Simulation summary

| formula | symmetry | system | theory | result |
|---|---|---|---|---|
| NiSi | Pnma, #62 | interstitial H paired with As substituting for Si, MnP prototype, 96-site supercell, pair distance 2.61 Å, 2 common host neighbours, H coordinated by 3 Ni and 2 Si | r2SCAN | change in relaxation volume upon pair formation 0.1 Å³; largest shift in position of any host atom 0.17 angstrom; net Bader charge of arsenic -0.12 e; shortest As-Ni interatomic distance 2.31 angstrom; As off-site displacement 0.03 angstrom; net Bader charge of hydrogen -0.32 e |
| Mo | Im-3m, #229 | interstitial H-H pair, supercell of 108 sites, d(H–H) = 1.62 Å, 3 host neighbors in common, CN(H–Mo) = 4 each | r2SCAN | change in relaxation volume upon pair formation 0.0 Å³; largest shift in position of any host atom 0.18 angstrom; net Bader charge of hydrogen -0.48 e; shortest H-Mo interatomic distance 1.76 angstrom |
| Ru | P63/mmc | B-O pair (interstitial B and interstitial O), 96-site supercell, 2.44 Å apart, sharing 2 host neighbours, B beside 6 Ru, O beside 4 Ru | r2SCAN | change in relaxation volume upon pair formation -0.3 Å³; largest shift in position of any host atom 0.40 angstrom; net Bader charge of boron -0.02 e; shortest B-Ru interatomic distance 2.00 angstrom; net Bader charge of oxygen -0.95 e; shortest O-Ru interatomic distance 1.86 angstrom |
| Al | Fm-3m, #225 | Mn-Ti complex formed by replacing two Al atoms with one Mn and one Ti, separated by 3.92 Å, their lattice sites by 3.99 Å, 4 host atoms adjacent to both, 108-site supercell | r2SCAN | change in relaxation volume upon pair formation 0.5 Å³; largest shift in position of any host atom 0.05 angstrom; net Bader charge of manganese -0.32 e; shortest Mn-Al interatomic distance 2.77 angstrom; Mn off-site displacement 0.04 angstrom; net Bader charge of titanium 0.91 e |
| Cu | Fm-3m | Co-Mn pair (Co on Cu's site and Mn on Cu's site), 108-site supercell, 3.57 Å apart, on lattice sites 3.57 Å apart, sharing 4 host neighbours, parallel moments | r2SCAN | change in relaxation volume upon pair formation -0.1 Å³; largest shift in position of any host atom 0.03 angstrom; net Bader charge of cobalt 0.20 e; shortest Co-Cu interatomic distance 2.53 angstrom; Co off-site displacement 0.00 angstrom; net Bader charge of manganese 0.72 e |
| Rh | Fm-3m, #225 | C_i-H_i defect pair, 108-site cell, d(C–H) = 3.98 Å, 1 host neighbor in common, CN(C–Rh) = 6, CN(H–Rh) = 6 | r2SCAN | change in relaxation volume upon pair formation 0.1 Å³; largest shift in position of any host atom 0.11 angstrom; net Bader charge of carbon -0.56 e; shortest C-Rh interatomic distance 1.98 angstrom; net Bader charge of hydrogen -0.09 e; shortest H-Rh interatomic distance 1.83 angstrom |